Calculated properties

When an O dangling bond (backed by three Hf) with added H near the interface of amorphous HfO2 on monolayer MoS2 (1.5 Å into the amorphous HfO2 from interface 2) is calculated with r2SCAN+rVV10 (remark: one site in one model; shallow levels aren't counted; a lower structure may be missing), the energetically favoured defect charge q throughout the energy gap of single-layer MoS2 is 0.00 e.